| compound | symmetry | system | method | lattice constant a [Å] | mean distance from the doped site to its 8 nearest neighbours [Å] | change in volume per atom [%] |
|---|---|---|---|---|---|---|
| CrW3 | Fm-3m, No. 225 | Ni_Cr center, 1 out of 8 | r2SCAN | 6.199 | 2.706 | -0.103 |